Simulation summary

Calculations on orthorhombic zinc silicon nitride (temperature: 300, grain: 20) with r2SCAN yield a lattice contribution to the thermal conductivity at 300 K, maximized over direction (Boltzmann equation, r2SCAN functional) of 59.89 W/mK, a lattice contribution to the thermal conductivity at 300 K (directional average, single isotope per element, r2SCAN + BTE) of 57.35 W/mK, a four-phonon contribution to the total scattering rate of heat-carrying phonons at 300 K (BTE, r2SCAN) of 4.0 %, a cutoff MFP giving half of the total lattice thermal conductivity at 300 K by the BTE with the r2SCAN meta-GGA of 744.4 nm, a lattice contribution to the thermal conductivity along a at 300 K (Boltzmann transport, r2SCAN functional) of 51.22 W/mK and a b-axis κl at T = 300 K obtained by solving the BTE with the r²SCAN functional of 55.26 W/mK.